Calculated properties

Crystal, System, Method, Remark, Initial-state O 1s binding-energy shift (relative to its element's mean in the defect-free film) [eV], Initial-state O 1s binding-energy shift (relative to the same atom without the defect) [eV]
a-Ga-Zn-O (cation ratio Ga:Zn = 1:1), "O atom (bonded to 1 Ga and 2 Zn; 3.96 Å from the defect) at an O vacancy holding one H (charge +1; as H on metal; the missing O was bonded to 2 Ga and 1 Zn; nearest metals Ga at 1.8 Å, Ga at 2.7 Å, Zn at 3.0 Å, Zn at 3.5 Å and Ga at 3.6 Å)", DFT-r2SCAN, "not checked against measurements; a learned potential made the glass; without the cell's charged background, about 0.2 eV higher per unit of positive charge; with the core hole its sign may differ", -0.46, -0.11
a-In-Ga-O (cation ratio In:Ga = 1:1), "O atom (bonded to 3 Ga; 3.20 Å from the defect) at an O vacancy holding one H (charge -1; as H on metal; the missing O was bonded to 2 In and 1 Ga; nearest metals Ga at 1.5 Å, In at 1.8 Å, In at 2.3 Å, Ga at 3.0 Å and Ga at 3.3 Å)", DFT-r2SCAN, "not checked against measurements; a learned potential made the glass; it may ionize in a larger cell; metals trap two of the electrons, and in HSE06 such forms are almost never as stable as charge +1; without the cell's charged background, about 0.2 eV higher per unit of positive charge; with the core hole its sign may differ", 0.33, -0.52
a-Ga2O3, "O atom (of a hydroxyl; neighbours Ga at 1.88 Å (which has 4 O), Ga at 1.96 Å (5 O); H at 0.982 Å; 0.98 Å from the defect) at interstitial H (charge +1; as a hydroxyl; nearest metals Ga at 2.5 Å, Ga at 2.5 Å, Ga at 2.7 Å, Ga at 2.9 Å and Ga at 3.1 Å)", DFT-r2SCAN, "not checked against measurements; a learned potential made the glass; without the cell's charged background, about 0.2 eV higher per unit of positive charge; with the core hole its sign may differ", 1.01, 1.54
a-In-Ga-O (cation ratio In:Ga = 1:5), "O atom (bonded to 1 In and 2 Ga; 3.29 Å from the defect) at an O vacancy (charge +2; the missing O was bonded to 1 In and 2 Ga; nearest metals Ga at 2.1 Å, Ga at 2.3 Å, In at 2.4 Å, Ga at 3.1 Å and Ga at 3.2 Å)", DFT-r2SCAN, "not checked against measurements; a learned potential made the glass; includes a lasting rearrangement of the glass; without the cell's charged background, about 0.2 eV higher per unit of positive charge; with the core hole its sign may differ", -0.05, -0.12
amorphous In-Zn oxide (In:Zn = 1:3), "O atom (of a hydroxyl; neighbours Zn at 1.94 Å (which has 4 O), In at 2.07 Å (6 O); H at 1.001 Å; 1.0 Å from the defect) at interstitial H (charge +1; as a hydroxyl; nearest metals Zn at 2.4 Å, Zn at 2.5 Å, In at 2.6 Å, In at 2.9 Å and Zn at 2.9 Å)", DFT-r2SCAN, "not checked against measurements; a learned potential made the glass; includes a lasting rearrangement of the glass; without the cell's charged background, about 0.2 eV higher per unit of positive charge; with the core hole its sign may differ", 0.10, 0.43
a-Ga-Zn-O (cation ratio Ga:Zn = 5:1), "O atom (bonded to 3 Ga; 3.04 Å from the defect) at interstitial H (charge -1; as H on metal; nearest metals Zn at 1.6 Å, Ga at 1.7 Å, Ga at 3.0 Å, Ga at 3.1 Å and Ga at 3.6 Å)", DFT-r2SCAN, "not checked against measurements; a learned potential made the glass; usually not the lowest form at this charge; without the cell's charged background, about 0.2 eV higher per unit of positive charge; with the core hole its sign may differ", 0.52, -0.24
amorphous Ga-Zn oxide (Ga:Zn = 1:5), "O atom (bonded to 1 Ga and 3 Zn; 2.81 Å from the defect) at an O vacancy holding two H (charge 0; as two H on metals; the missing O was bonded to 4 Zn; nearest metals Zn at 2.0 Å, Zn at 2.1 Å, Zn at 2.4 Å, Zn at 2.8 Å and Zn at 2.9 Å)", DFT-r2SCAN, not checked against measurements; a learned potential made the glass; includes a lasting rearrangement of the glass; with the core hole its sign may differ, 0.33, 0.30
a-Ga-Zn-O (cation ratio Ga:Zn = 2:1), "O atom (bonded to 2 Ga and 1 Zn; 2.93 Å from the defect) at an O vacancy holding one H (charge -1; as H on metal; the missing O was bonded to 2 Ga and 2 Zn; nearest metals Ga at 1.6 Å, Ga at 2.1 Å, Zn at 2.4 Å, Zn at 3.3 Å and Zn at 3.4 Å)", DFT-r2SCAN, "not checked against measurements; a learned potential made the glass; metals trap two of the electrons; includes a lasting rearrangement of the glass; without the cell's charged background, about 0.2 eV higher per unit of positive charge; with the core hole its sign may differ", -0.04, -0.03
a-In-Ga-O (cation ratio In:Ga = 3:1), "O atom (bonded to 3 In and 1 Ga; 2.86 Å from the defect) at an O vacancy holding one H (charge +1; as H on metal; the missing O was bonded to 4 In; nearest metals In at 2.2 Å, In at 2.4 Å, In at 2.6 Å, In at 2.7 Å and Ga at 2.9 Å)", DFT-r2SCAN, "not checked against measurements; a learned potential made the glass; without the cell's charged background, about 0.2 eV higher per unit of positive charge; with the core hole its sign may differ", 0.14, -0.24
a-In-Ga-O (cation ratio In:Ga = 1:2), "O atom (bonded to 3 Ga; 2.58 Å from the defect) at an O vacancy holding two H (charge 0; as two H on metals; the missing O was bonded to 2 Ga; nearest metals Ga at 1.7 Å, Ga at 1.9 Å, Ga at 2.6 Å, In at 3.4 Å and In at 3.5 Å)", DFT-r2SCAN, not checked against measurements; a learned potential made the glass; includes a lasting rearrangement of the glass; with the core hole its sign may differ, -0.53, -0.68
a-In-Zn-O (cation ratio In:Zn = 1:2), "O atom (neighbours Zn at 1.83 Å (which has 3 O), Zn at 2.07 Å (4 O), Zn at 2.08 Å (4 O), Zn at 2.09 Å (4 O); 2.38 Å from the defect) at an O vacancy (charge +2; the missing O was bonded to 1 In and 3 Zn; nearest metals Zn at 2.1 Å, Zn at 2.3 Å, In at 2.6 Å, Zn at 2.9 Å and Zn at 2.9 Å)", DFT-r2SCAN, "not checked against measurements; a learned potential made the glass; without the cell's charged background, about 0.2 eV higher per unit of positive charge; with the core hole its sign may differ", 0.59, 0.38
a-InGaZnO (In:Ga:Zn = 2:1:2), "O atom (bonded to 2 In and 2 Zn; 3.14 Å from the defect) at an O vacancy holding one H (charge -1; as H on metal; the missing O was bonded to 3 In and 1 Ga; nearest metals Ga at 1.8 Å, In at 2.2 Å, In at 2.4 Å, In at 2.5 Å and Ga at 3.4 Å)", DFT-r2SCAN, "not checked against measurements; a learned potential made the glass; it may ionize in a larger cell; metals trap two of the electrons, and in HSE06 such forms are almost never as stable as charge +1; without the cell's charged background, about 0.2 eV higher per unit of positive charge; with the core hole its sign may differ", -0.12, -0.40